Calculated properties

r2SCAN+D3(BJ) run on orthorhombic SiS2, substitutional Li on the Si site, on 1 of 12 sublattice sites finished: M_tot per cell = 1 μB, largest single-site spin moment (m_max) = 0.343 μB
SG4 run on monoclinic Mo3Al8 [C2/m, no. 12], substitutional Cd on the Al site (site 2 of 4), on 1 of 24 sublattice sites finished: substitution energy = 1.39 eV
DFT (LDA) run on monoclinic Cu2CdSiS2Se2 [C2, no. 5], substitutional Bi on the Cd site, on 1 of 4 sublattice sites (remark: doubtful) finished: M_tot per cell = 0.222 μB, largest single-site spin moment (m_max) = 0.146 μB
DFT-PBEsol run on cubic Ba2IrCuO6 [Fm-3m, no. 225], substitutional Ni on the Cu site, on 1 of 4 sublattice sites (remark: doubtful) finished: substitution energy = -0.62 eV
DFT-HSE06 run on orthorhombic BaEuCu2Ga4 [Amm2, no. 38] finished: calculated bandgap energy = 0.00 eV
rev-vdW-DF2 run on monoclinic InGa5TeSe2S3 [Cm, no. 8] finished: hole effective mass m_h* harmonically averaged over directions = 0.266 m₀, mixing energy relative to InGa5TeSe5 and InGa5TeS5 in the Cm structure = 3.940 meV per atom
DFT-HSE06 run on tetragonal Pd4Au5(100) [I4/mmm, no. 139], 4.3 Å slab finished: calculated bandgap energy = 0.00 eV
BEEF-vdW run on Ba5CaMg4 [P4/mmm], (101) surface, 12.6 Å film (remark: doubtful: it includes the strain energy of another functional's geometry) finished: surface formation energy = 0.51 J/m2
HISS run on orthorhombic Ba2MgAs2 [Ibam, no. 72] finished: calculated width of the largest electronic gap close to E_F = 1.476 eV, calculated energy gap between occupied and unoccupied states = 1.476 eV
DFT-HSE06 run on trigonal NiSiP2 [P3m1, no. 156], substitutional Sb on the Si site, on 1 of 9 sublattice sites finished: substitution energy = 1.43 eV
DFT-r2SCAN run on monoclinic NaLi3O4 [Cm, no. 8] (remark: doubtful) finished: hole effective mass m_h* harmonically averaged over directions = 2.305 m₀
DFT-r2SCAN run on orthorhombic Zn6S3Se2Te [C222, no. 21], neutral Se-site vacancy, 24-atom simulation cell, with respect to the elemental phases finished: ΔE_f = 3.83 eV
DFT-PBEsol run on rhombohedral Mg4AuZn3 [R-3m, no. 166] finished: electronic DOS in a window of about ±0.2 eV centered on the Fermi energy = 0.299 states/eV per atom
DFT-HSE06 run on CaO2 [Pa-3] finished: calculated bandgap energy = 5.76 eV
PET-OMat-S (machine-learned potential) run on lithium azide (LiN3) finished: cell volume per atom = 11.1 Å³/atom
MACE-MPA-0 (machine-learned potential) run on Zr2Ta3C5 [I4/mmm], (001) surface, 11.3 Å film finished: surface formation energy = 1.84 J/m2
DFT-r2SCAN run on rhombohedral MgHg2ZnTe4(11-20) [R3m, no. 160], 11.3 Å slab finished: E_vac − E_CBM = 4.06 eV
DFT-HSE06 run on monoclinic Sr2TiPbO6 [P2_1/c, no. 14], substitutional F on the O site (site 2 of 3), on 1 of 24 sublattice sites finished: calculated width of the largest electronic gap close to E_F = 2.154 eV, calculated energy gap between occupied and unoccupied states = 0.000 eV
DFT (LDA) run on orthorhombic CdZn3S4(010) [Pmn2_1, no. 31], 13.4 Å slab finished: E_vac − E_VBM = 6.02 eV
DFT (LDA) run on orthorhombic Cd3Zn5Te8 [Pmm2, no. 25], neutral Cd-on-Zn antisite defect (site 1 of 4), 32-atom simulation cell, with respect to the elemental phases (remark: doubtful: it includes the strain energy of another functional's geometry) finished: ΔE_f = -0.09 eV
HISS run on triclinic InGaB2As4(010) [P1, no. 1], 9.2 Å slab finished: E_vac − E_VBM = 5.58 eV
WC run on BaRuO4F [C2/m], neutral F vacancy, 28-atom cell finished: calculated width of the largest electronic gap close to E_F = 1.869 eV, calculated energy gap between occupied and unoccupied states = 0.000 eV
DFT-PBEsol run on tetragonal FeCo5Pt6 [P4/mmm, no. 123], substitutional Mn on the Co site (site 2 of 3), 20% Mn-doped finished: electronic DOS in a window of about ±0.4 eV centered on the Fermi energy = 1.119 states/eV per atom, DOS spin polarization near E_F = -42.91 %, M_tot per cell = 16.02 μB, largest single-site spin moment (m_max) = 3.565 μB
DFT-HSE06 run on rhombohedral In3Ga4AlN8 [R3m, no. 160], neutral Ga-site vacancy (site 2 of 4), periodic cell with 48 atoms finished: calculated width of the largest electronic gap close to E_F = 0.298 eV, calculated energy gap between occupied and unoccupied states = 0.298 eV, M_tot per cell = 3 μB, largest single-site spin moment (m_max) = 0.644 μB
DFT-HSE06 run on tetragonal La3Li3Bi2Sb2 [I-4, no. 82] finished: calculated bandgap energy = 0.68 eV
DFT (LDA) run on orthorhombic RbPS3(110) [Immm, no. 71], 10.7 Å slab finished: calculated bandgap energy = 1.82 eV
SevenNet-l3i5 (machine-learned potential) run on orthorhombic HfZrMo2Si2 [Pmn2_1, no. 31] finished: cell volume per atom = 16.8 Å³/atom
DFT-r2SCAN run on Cd7HgS7Se [Cm], Al substituting for Cd (site 4 of 5), 1 in 14 finished: substitution energy = -0.06 eV
DFT-PBEsol run on Co2PtNi2Al5, thin film exposing the (101) face, approximately 8 Å thick, indexed in the unit cell of the ordered structure finished: work function Φ = 4.24 eV
DFT-HSE06 run on kesterite Cu2ZnGeTe4, substitutional Co on the Ge site, on 1 of 4 sublattice sites (remark: doubtful: the moment doesn't fit the electron count, so bands are partly filled on this k-mesh) finished: calculated energy gap between occupied and unoccupied states = 0.000 eV, M_tot per cell = 2.75 μB, largest single-site spin moment (m_max) = 2.386 μB
DFT-r2SCAN run on monoclinic AuO(110) [P2_1/c, no. 14], 14.0 Å slab finished: average distance from each atom to its closest neighbor = 2.011 Å, slab thickness d between the centres of the outermost atoms = 12.32 Å, shortest interatomic distance = 1.958 Å
DFT-HSE06 run on orthorhombic Nb3TaC3 [Cmcm, no. 63] finished: cell volume per atom = 12.3 Å³/atom